- low-density amorphous InGaZnO₄ (5.24 g/cm³), Ga atom (with a share of the trapped electrons; neighbours O at 1.90, 1.91 and 2.06 Å; nearest metal Zn at 2.50 Å; 1.68 Å from the defect) at an O vacancy (charge 0; the missing O was bonded to 2 Ga and 1 Zn; nearest metals Zn at 1.4 Å, Ga at 1.7 Å, Ga at 2.8 Å, Ga at 3.6 Å and In at 3.7 Å): r²SCAN (remark: such values missed their lab check; a learned potential made the glass) ⁷¹Ga C_Q -30.8 MHz, quadrupolar asymmetry parameter η_Q 0.60